Ca on Ta's site in Ta4N3 (I4/mmm) (vacancy-ordered rock-salt structure, the lowest of the inequivalent sites) was studied in r²SCAN, where its Bader charge on Ca equals 1.28 e, its atomic magnetic moment of calcium equals 0 Bohr magnetons, its defect relaxation volume equals 4.6 Å3 and its minimum Ca-N distance equals 2.27 Å.

Within r²SCAN, an extra Ca atom in amorphous La2Si2O7 (charge +2, mean over cells' lowest sites) (remark: a learned potential made the glass) is found to have a Bader charge of Ca of 1.64 e and a total magnetic moment of 0.0 Bohr magnetons.

The Ca–B complex (Ca_Al–B_Al) in wurtzite aluminium nitride (charge -1, atom: Ca with 5 N at 2.20 to 2.77 Å, part of the defect) was studied in r²SCAN, where its ground-state Bader charge of Ca equals 1.42 e.